First-principles data

crystal & space group & case & functional & result & experiment \\
\hline
NaCl-type CaS & - & +1.5% biaxial strain in the (001) plane, other dimensions held & DFT-LDA & calculated band gap 2.04 eV & unstrained CaS (Fm-3m): band gap 4.41 eV \\
rhombohedral Ga2 Zn3 & R-3m, No. 166 & on the lattice of Li3Ga2 & GGA-PBEsol & density of states within about 0.2 eV of the Fermi level 0.306 states/eV per atom; Drude plasma energy (mean over directions) 11.59 eV; Drude plasma energy (in the basal plane) 11.30 eV; Drude plasma energy (along c) 12.15 eV; resistivity times mean free path, ρλ (mean over directions) 5.747 10⁻¹⁶ Ω m²; resistivity times mean free path, ρλ (in the basal plane) 5.876 10⁻¹⁶ Ω m² & - \\